DFT results

rhombohedral LaAlO3 in R-3c, Co migration by the interstitial mechanism, path: the lowest for long-range travel, charge 0 / DFT-HSE06 (remark: rough, as the host's stress is far from linear; a rival form or path lies close; the supercell may bias an open shell's anisotropy; depends on the cell's size; not checked against measurements) / lowest principal component of the activation elastic dipole tensor, transition state minus the orientation average of the ground state (positive if the crystal expands): -0.1 eV / middle eigenvalue of ΔP = P_saddle − ⟨P_ground state⟩, with ⟨ ⟩ the average over orientations (positive for lattice expansion): 6.4 eV / ΔP_max, largest principal elastic dipole of the transition state after subtracting the orientation-averaged ground-state dipole (positive for dilatation of the crystal): 12.9 eV